DFT results

## CoNiGe2 (space group Pmn2_1, #31)
r²SCAN results
near-Fermi-level density of states (DOS, window half-width ≈ 0.2 eV): 0.300 states/eV per atom

## Ni3Fe, (111) film, about 8 Å thick, with cobalt in place of the outermost nickel
PBEsol results
near-Fermi-level density of states (DOS, window half-width ≈ 0.2 eV): 0.953 states/eV per atom
max. atomic spin moment m_s: 2.775 μB

## WGeSi (space group I4mm, #107), (100) surface, film thickness 8.2 Å
PBE results
near-Fermi-level density of states (DOS, window half-width ≈ 0.2 eV): 0.555 states/eV per atom

## Fe2PtPd (space group I4/mmm, #139), (100) surface, film thickness 3.8 Å
r2SCAN+rVV10 results
near-Fermi-level density of states (DOS, window half-width ≈ 0.2 eV): 0.722 states/eV per atom
spin polarization near the Fermi level: -64.76 %
max. atomic spin moment m_s: 3.323 μB

## CsZr2As2 (space group I4/mmm, #139), (100) surface, film thickness 6.8 Å
PBE results
near-Fermi-level density of states (DOS, window half-width ≈ 0.2 eV): 0.643 states/eV per atom

## InGa2AsSb2 (space group P3m1, #156)
r²SCAN results
near-Fermi-level density of states (DOS, window half-width ≈ 0.2 eV): 0.059 states/eV per atom

## SnSi2CGe2 (space group Cm, #8)
r2SCAN+D3(BJ) results
near-Fermi-level density of states (DOS, window half-width ≈ 0.2 eV): 0.144 states/eV per atom

## indium monobismuthide (InBi) (space group F-43m, #216), (110) surface, film thickness 14.5 Å
PBE results
remark: doubtful
near-Fermi-level density of states (DOS, window half-width ≈ 0.2 eV): 0.055 states/eV per atom

## BeZrB, (11-20) film, thickness ≈ 8 Å, indices referred to the ordered cell
r²SCAN results
near-Fermi-level density of states (DOS, window half-width ≈ 0.2 eV): 0.445 states/eV per atom

## Th2Al (space group I4/mcm, #140)
r²SCAN results
near-Fermi-level density of states (DOS, window half-width ≈ 0.2 eV): 0.886 states/eV per atom

## Ti4CoAlN2 (space group P-6m2, #187), (11-20) surface, film thickness 4.4 Å
PBEsol results
near-Fermi-level density of states (DOS, window half-width ≈ 0.2 eV): 0.705 states/eV per atom
spin polarization near the Fermi level: -19.53 %
max. atomic spin moment m_s: 0.836 μB

## CdPb (space group P-6m2, #187), (11-20) surface, film thickness 10.2 Å
PW91 results
remark: doubtful
near-Fermi-level density of states (DOS, window half-width ≈ 0.2 eV): 0.464 states/eV per atom

## AgCuIn4 (space group I422, #97)
PBEsol results
near-Fermi-level density of states (DOS, window half-width ≈ 0.2 eV): 0.386 states/eV per atom

## pyrite-type palladium diarsenide, (001) surface, film thickness 12.2 Å
PBEsol results
near-Fermi-level density of states (DOS, window half-width ≈ 0.2 eV): 0.311 states/eV per atom

## BaSrRuO4 (space group I4mm, #107), (100) surface, film thickness 5.8 Å
PW91 results
near-Fermi-level density of states (DOS, window half-width ≈ 0.2 eV): 1.016 states/eV per atom

## MnPt3, (111) film, about 9 Å thick, with niobium in place of the outermost manganese
PBEsol results
remark: doubtful
near-Fermi-level density of states (DOS, window half-width ≈ 0.2 eV): 0.800 states/eV per atom